Calculated properties

## cubic SiN2 [No. 205], vanadium-on-silicon substitution, 1/16 substitution
mBEEF results
remark: doubtful: the run may have ended in a false, metastable or unconverged electronic or spin state
calculated energy of the lowest unoccupied state relative to the highest occupied state: 0.000 eV